First-principles data

Zr$_4$CoNiBi$_2$ (space group Pm); r2SCAN; plasma frequency 1.96 eV; Fermi velocity v$_F$ (rms) 2.30 ×10⁵ m/s; figure of merit ρ$_{0λ}$ 32.9 ×10⁻¹⁶ Ω m²; minimum plasma frequency 1.80 eV; plasma frequency along the direction where it is highest 2.16 eV; ρλ along the most favorable axis 28.4 ×10⁻¹⁶ Ω m²
C14 TiCr$_2$ (space group P6$_3$/mmc); r2SCAN; 400–700 nm absorption cross section per volume of a sphere in water in the small-particle limit 9.1 μm²/μm³; 700–1350 nm absorption cross section per volume of a sphere in water in the small-particle limit 2.7 μm²/μm³
Sr$_2$Ag$_3$ (space group Immm); r2SCAN; average atomic basin volume of strontium from Bader analysis 21.8 Å3; average atomic basin volume of silver from Bader analysis 31.2 Å3
PtAg$_2$Au$_5$ (space group Pbam); r2SCAN; first-neighbor distance r(Ag–Au) 2.85 Å; first-neighbor distance r(Pt–Au) 2.85 Å
Ni$_4$PtZn$_5$ (space group P4/mmm); r2SCAN; D(E$_F$) 0.28 per eV per atom
Sr2CaSe3 (space group Immm); r2SCAN+rVV10; E$_{hull}$ 14 meV per atom; E$_{coh}$ 4.72 eV per atom; crystallographic density D$_x$ 4.33 g/cc
Ni$_6$Pd$_5$Pt (space group Immm); r2SCAN; mean atomic volume 12.9 Å3/atom
Sr5Mg (space group P4/mmm); r2SCAN; average atomic basin volume of strontium from Bader analysis 47.9 Å3; average atomic basin volume of magnesium from Bader analysis 61.7 Å3
AuZr2S4 (space group Fd-3m); r2SCAN; reflectivity for light of wavelength 450 nm 39 %; reflectivity for light of wavelength 550 nm 38 %; reflectivity for light of wavelength 633 nm 36 %; reflectivity for light of wavelength 650 nm 35 %
La2Mg6Ge3 (space group P-62m); r2SCAN (remark: metallic, and in good metals electrons carry most of the heat); B/G ratio 1.31; longitudinal sound velocity v$_L$ 5.22 km s⁻¹; transverse sound velocity 3.21 km s⁻¹; average elastic wave velocity v$_m$ 3.54 km s⁻¹; T$_{Debye}$ 368 K; amorphous limit of the lattice thermal conductivity 0.79 W m-1 K-1
K3In3SnS8 (space group R-3m); r2SCAN+rVV10 shifted to the HSE06 gap; RI (long-wavelength limit) 2.27; clamped-ion dielectric permittivity ε(∞) 5.15; n at 589 nm 2.38; optical birefringence (λ → ∞) 0.116; birefringence (λ = 589 nm) 0.147; direct absorption onset at α = 1 μm⁻¹ 2.94 eV
AcCrRuO$_6$ (space group C2); r2SCAN+U shifted to the HSE06 gap; n at 589 nm along the indicatrix axis 23° from the crystallographic c axis 2.49; n (E ∥ b, λ = 589 nm) 2.78; refractive index at 589 nm in a direction 24° from the a axis 2.91